Simulation summary

[HSE06-D3(BJ)//r2SCAN+rVV10] methylated amorphous SiO2 (a model of SiOCH), with 2.8 Si-CH3 and 1.4 OH per nm², inhibitor layer of bis(dimethylamino)dimethylsilane (bound by SiMe2(NMe2)2 + H* → SiC4H12N* + C2H7N), 1.45 nm² cell (remark: r2SCAN+rVV10 missed its lab check on layers' densities and losses; another form might fill its gaps; one patch of a glass that a learned potential made; the slab may have a lower form): mean reaction energy of the molecules added between 0 and 0.7 per nm² = -1.21 eV, mean reaction energy of the molecules added between 0.7 and 1.4 per nm² = 0.22 eV
[HSE06-D3(BJ)//r2SCAN+rVV10] amorphous Al2O3 with 7.2 OH per nm², inhibitor layer of (dimethylamino)dimethyl(3,3,3-trifluoropropyl)silane (bound by SiMe2(C2H4CF3)(NMe2) + H* → SiC5H10F3* + C2H7N), 1.11 nm² cell (remark: r2SCAN+rVV10 missed its lab check on layers' densities and losses; one patch of a glass that a learned potential made; the slab has a lower form): mean reaction energy of the molecules added between 0 and 0.9 per nm² = -1.27 eV, mean reaction energy of the molecules added between 0.9 and 1.8 per nm² = -1.42 eV, mean reaction energy of the molecules added between 1.8 and 2.7 per nm² = -0.88 eV
[rev-vdW-DF2//r2SCAN+rVV10] clean copper (111) surface, inhibitor layer of butanoic acid (bound by nPrCOOH → C4H7O2* + ½ H2), 1.48 nm² periodic slab model (remark: r2SCAN+rVV10 missed its lab check on layers' densities and losses): mean reaction energy of the molecules added between 4 and 4.7 per nm² = -0.97 eV, mean reaction energy of the molecules added between 4.7 and 5.4 per nm² = -0.68 eV, mean reaction energy of the molecules added between 5.4 and 6.1 per nm² = 0.12 eV, mean reaction energy of the molecules added between 6.1 and 6.7 per nm² = 0.99 eV
[rev-vdW-DF2//r2SCAN+rVV10] clean molybdenum (110) surface, inhibitor layer of acetone (bound by acetone → C3H5O* + ½ H2), 1.54 nm² periodic slab model (remark: r2SCAN+rVV10 missed its lab check on layers' densities and losses): mean reaction energy of the molecules added between 0 and 0.7 per nm² = -1.96 eV, mean reaction energy of the molecules added between 0.7 and 1.3 per nm² = -1.93 eV, mean reaction energy of the molecules added between 1.3 and 2 per nm² = -1.93 eV, mean reaction energy of the molecules added between 2 and 2.6 per nm² = -1.94 eV, mean reaction energy of the molecules added between 2.6 and 3.3 per nm² = -1.60 eV, mean reaction energy of the molecules added between 3.3 and 3.9 per nm² = -1.39 eV
[r2SCAN+rVV10] β-Si3N4(0001) slab carrying 6.0 OH and 6.0 NH surface groups per nm², inhibitor layer of (dimethylamino)trimethylsilane (bound by SiMe3(NMe2) + H* → SiC3H9* + C2H7N), 1.50 nm² periodic slab model (remark: this method missed its lab check on layers' densities and losses; the slab has a lower form): mean reaction energy of the molecules added between 0 and 0.7 per nm² = -1.01 eV, mean reaction energy of the molecules added between 0.7 and 1.3 per nm² = -1.05 eV, mean reaction energy of the molecules added between 1.3 and 2 per nm² = -1.04 eV, mean reaction energy of the molecules added between 2 and 2.7 per nm² = -0.11 eV
[r2SCAN+rVV10] a-HfO2 slab with 6.7 surface OH per nm², inhibitor layer of (tert-butyl)(dimethylamino)dimethylsilane (bound by SiMe2(tBu)(NMe2) + H* → SiC6H15* + C2H7N), 1.19 nm² periodic slab model (remark: this method missed its lab check on layers' densities and losses; one patch of a glass that a learned potential made; this layer may not form): mean reaction energy of the molecules added between 0 and 0.8 per nm² = -1.10 eV, mean reaction energy of the molecules added between 0.8 and 1.7 per nm² = -1.22 eV, mean reaction energy of the molecules added between 1.7 and 2.5 per nm² = 0.10 eV
[rev-vdW-DF2//r2SCAN+rVV10] clean tungsten (110) surface, inhibitor layer of HCOOH (bound by HCOOH → CHO2* + ½ H2), 1.48 nm² periodic slab model (remark: r2SCAN+rVV10 missed its lab check on layers' densities and losses): mean reaction energy of the molecules added between 0 and 0.7 per nm² = -2.01 eV, mean reaction energy of the molecules added between 0.7 and 1.3 per nm² = -2.06 eV, mean reaction energy of the molecules added between 1.3 and 2 per nm² = -2.02 eV, mean reaction energy of the molecules added between 2 and 2.7 per nm² = -2.15 eV, mean reaction energy of the molecules added between 2.7 and 4 per nm² = -2.14 eV, mean reaction energy of the molecules added between 4 and 4.7 per nm² = -2.20 eV
[optB88-vdW on rev-vdW-DF2 geometries] bare anatase TiO2(101), ordered monolayer of the carboxylic acid C13H26O2 (R-COOH → RCOO* + H*, R = dodecyl, H* on a surface anion) (remark: not checked against measurements; a small difference, which magnifies errors): reaction energy per additional molecule as coverage goes from 2.58 to 3.45 nm⁻² (negative if favourable) = -2.7 eV, reaction energy per additional molecule as coverage goes from 3.45 to 5.17 nm⁻² (negative if favourable) = -2.6 eV
[rev-vdW-DF2] clean TiN(100), ordered monolayer of the phosphonic acid C10H6F17O3P (R-PO(OH)2 → RPO3* + H2, R = 1H,1H,2H,2H-perfluorodecyl) (remark: not checked against measurements; a small difference, which magnifies errors): reaction energy per additional molecule as coverage goes from 2.80 to 3.20 nm⁻² (negative if favourable) = -3.6 eV, reaction energy per additional molecule as coverage goes from 3.20 to 3.74 nm⁻² (negative if favourable) = -2.6 eV
[optB88-vdW//r2SCAN+rVV10] a-Ta2O5 slab with 4.7 surface OH per nm², inhibitor layer of butylphosphonic acid (bound by BuPO3H2 + OH* → PC4H10O3* + H2O), 1.27 nm² periodic slab model (remark: r2SCAN+rVV10 missed its lab check on layers' densities and losses; one patch of a glass that a learned potential made; sensitive to the site; the slab has a lower form): mean reaction energy of the molecules added between 0 and 0.8 per nm² = -1.64 eV, mean reaction energy of the molecules added between 0.8 and 1.6 per nm² = -1.41 eV, mean reaction energy of the molecules added between 1.6 and 2.4 per nm² = -1.32 eV, mean reaction energy of the molecules added between 2.4 and 3.1 per nm² = -1.03 eV, mean reaction energy of the molecules added between 3.1 and 3.9 per nm² = -1.54 eV, mean reaction energy of the molecules added between 3.9 and 4.7 per nm² = -0.84 eV
[rev-vdW-DF2] bare Ag(111), ordered monolayer of the carboxylic acid C9H18O2 (R-COOH → RCOO* + ½ H2, R = octyl) (remark: not checked against measurements; a small difference, which magnifies errors): reaction energy per additional molecule as coverage goes from 3.97 to 4.63 nm⁻² (negative if favourable) = -0.7 eV, reaction energy per additional molecule as coverage goes from 4.63 to 5.56 nm⁻² (negative if favourable) = -1.2 eV
[BEEF-vdW on rev-vdW-DF2 geometries] bare Pt(111) substrate, ordered monolayer of the thiol C12H10S (R-SH → RS* + ½ H2, R = biphenyl-4-yl) (remark: not checked against measurements; a small difference, which magnifies errors): reaction energy per additional molecule as coverage goes from 3.75 to 4.28 nm⁻² (negative if favourable) = -0.5 eV, reaction energy per additional molecule as coverage goes from 4.28 to 5.00 nm⁻² (negative if favourable) = 1.5 eV
[optB88-vdW//r2SCAN+rVV10] Si(100)-(2×1), with one H on each dimer atom, inhibitor layer of butylphosphonic acid (bound by BuPO3H2 + H* → PC4H10O3* + H2), 1.18 nm² cell (remark: r2SCAN+rVV10 missed its lab check on layers' densities and losses; this layer may not form): mean reaction energy of the molecules added between 5.1 and 5.9 per nm² = 1.02 eV
[rev-vdW-DF2] bare Ru(0001) substrate, ordered monolayer of the amine C6H7N (R-NH2 → RNH2*, R = phenyl) (remark: not checked against measurements; a small difference, which magnifies errors; at one density or more, not every molecule is bonded to the surface): reaction energy per additional molecule as coverage goes from 3.97 to 4.54 nm⁻² (negative if favourable) = 0.3 eV